Computed values

gas-phase dissociation BCl(OtBu) → BCl + OtBu | ωB97M-V//ωB97X-D3(BJ) (remark: not checked against measurements) | BDE(0 K) 4.11 eV
vapor-phase elimination of atomic Cl from SiFClBrI to give SiFBrI | ωB97M-V//ωB97X-D3(BJ) (remark: not checked against measurements) | BDE(0 K) 4.67 eV
gas-phase dissociation Co(allyl)(CO) → Co(allyl) + CO | CCSD(T)//ωB97X-D3(BJ) (remark: not checked against measurements) | BDE(0 K) 2.01 eV
the gas-phase dissociation EtNH2 → NH2CH2CH2 + H, parent molecule: ethylamine | PBE0-D3(BJ)//ωB97X-D3(BJ) (remark: not checked against measurements) | BDE(0 K) 4.15 eV